First-principles data

Task: estimate the r2SCAN+rVV10 result for δ-Al₃Ni₂.
Answer: D(E) averaged from about 0.4 eV below to about 0.4 eV above EF 0.256 states/eV per atom

Task: estimate the PBEsol result for a V_Al⁰ center in Ag₇Al [Fm3̄m] (32-atom host supercell).
Answer: D(E) averaged from about 0.4 eV below to about 0.4 eV above EF 0.273 states/eV per atom

Task: estimate the HISS result for a V_Ge⁰ center (site 6 of 11) in Sn₄Ge₁₁Si [P3m1] (48-atom host supercell).
Answer: D(E) averaged from about 0.4 eV below to about 0.4 eV above EF 0.126 states/eV per atom

Task: estimate the LDA result for an As_Sb⁰ center in LaYAsSb [R3m] (28-atom host supercell).
Answer: D(E) averaged from about 0.4 eV below to about 0.4 eV above EF 0.174 states/eV per atom

Task: estimate the PBEsol result for a Sr_Y center in YCu₂Ga₂ [I4/mmm] (site fraction 1/5) (remark: doubtful: the average over energy may be far from the value at the Fermi level itself, and can even change the other way).
Answer: D(E) averaged from about 0.4 eV below to about 0.4 eV above EF 0.497 states/eV per atom

Task: estimate the r2SCAN result for a Snᵢ⁰ center in Mg₆CoSn₂ [P6̄2m] (27-atom host supercell).
Answer: D(E) averaged from about 0.4 eV below to about 0.4 eV above EF 0.310 states/eV per atom, spin polarization P close to the Fermi level -6.68 %, net spin magnetisation per cell 1.52 Bohr magnetons and largest on-site spin moment 1.140 Bohr magnetons

Q: What does HISS give for a V_Ni⁰ center (site 2 of 2) in Pd₂Ni₃GeSi₃ [Amm2] (36-atom host supercell)?
A: The D(E) averaged from about 0.4 eV below to about 0.4 eV above EF is 0.247 states/eV per atom.

Q: What does mBEEF give for PtAu₂Zn [P4mm]?
A: The D(E) averaged from about 0.4 eV below to about 0.4 eV above EF is 0.301 states/eV per atom.